Simulation summary

Calculations on dissociative electron attachment to gas-phase YOCl yielding YO⁻ + Cl with CCSD(T)//ωB97X-D3(BJ) (remark: not checked against measurements) yield a thermodynamic threshold (T = 0 K) of 3.25 eV. Calculations on the gas-phase dissociative ionization e⁻ + AsH2(SH) → AsH2⁺ + SH + 2 e⁻ with B2GP-PLYP-D3(BJ)//ωB97X-D3(BJ) (remark: not checked against measurements) yield a thermodynamic threshold (T = 0 K) of 11.85 eV. With B2GP-PLYP-D3(BJ)//ωB97X-D3(BJ), we obtain for the gas-phase dissociative electron attachment e⁻ + GeCl2(NCMe) → GeCl(NCMe) + Cl⁻ (NCMe: acetonitrile) (remark: not checked against measurements) a thermodynamic threshold (T = 0 K) of 0.50 eV. With ωB97M-V//ωB97X-D3(BJ), we obtain for the gas-phase dissociative ionization e⁻ + HfF(NMe2)2 → Hf(NMe2)2⁺ + F + 2 e⁻ (remark: not checked against measurements) a thermodynamic threshold (T = 0 K) of 12.52 eV. With B2GP-PLYP-D3(BJ)//ωB97X-D3(BJ), we obtain for e + BClI₂ → Cl + BI₂+ + 2e (dissociative ionization, gas phase) (remark: not checked against measurements) a thermodynamic threshold (T = 0 K) of 11.61 eV. Calculations on the gas-phase dissociative electron attachment e⁻ + InMe(iPr) → In(iPr) + CH3⁻ with PBE0-D3(BJ)//ωB97X-D3(BJ) (remark: not checked against measurements) yield a thermodynamic threshold (T = 0 K) of 1.25 eV. With ωB97M-V//ωB97X-D3(BJ), we obtain for the process e⁻ + Ir(OAc)₂ → Ir(OAc) + OAc⁻ (dissociative attachment, gas phase) (remark: not checked against measurements; a ground state's spin is unsure) a thermodynamic threshold (T = 0 K) of 1.89 eV. Calculations on the gas-phase ion-pair formation e⁻ + HfCp2H → HfCpH⁺ + Cp⁻ + e⁻ with B2GP-PLYP-D3(BJ)//ωB97X-D3(BJ) (remark: not checked against measurements) yield a thermodynamic threshold (T = 0 K) of 9.38 eV. Calculations on dissociative electron attachment to gas-phase CFClBrI yielding CFBrI⁻ + Cl with ωB97M-V//ωB97X-D3(BJ) (remark: not checked against measurements) yield a thermodynamic threshold (T = 0 K) of 0.79 eV. Calculations on the gas-phase ion-pair formation e⁻ + InMe2(OiPr) → InMe(OiPr)⁺ + CH3⁻ + e⁻ with r²SCAN-D4//ωB97X-D3(BJ) (remark: not checked against measurements) yield a thermodynamic threshold (T = 0 K) of 8.87 eV. Calculations on the gas-phase dissociative electron attachment e⁻ + In(CH2Ph)Cl2 → In(CH2Ph)Cl⁻ + Cl with ωB97M-V//ωB97X-D3(BJ) (remark: not checked against measurements) yield a thermodynamic threshold (T = 0 K) of 1.41 eV. Calculations on dissociative electron attachment to gas-phase TaOI₂ yielding TaOI⁻ + I with CCSD(T)//ωB97X-D3(BJ) (remark: not checked against measurements; includes a large, rough spin-orbit shift) yield a thermodynamic threshold (T = 0 K) of 1.74 eV.